First-principles data

* Ga<sub>2</sub>LaNi (Cmcm, #63), (010) surface plane: PET-MAD transition-state energy for NH<sub>3</sub> dissociation (MLIP energies and geometries) -0.25 eV, machine learning force field (MLFF) energy of nondissociative NH<sub>3</sub> adsorption at MLFF-relaxed geometries -0.80 eV, NH<sub>3</sub> dissociation final-state energy E<sub>FS</sub> (adjacent fragments, ML potential energies and geometries) -1.64 eV
* half-Heusler NiSbZn, (111) surface plane: PET-MAD transition-state energy for NH<sub>3</sub> dissociation (MLIP energies and geometries) 0.40 eV, machine learning force field (MLFF) energy of nondissociative NH<sub>3</sub> adsorption at MLFF-relaxed geometries -0.83 eV, NH<sub>3</sub> dissociation final-state energy E<sub>FS</sub> (adjacent fragments, ML potential energies and geometries) -0.52 eV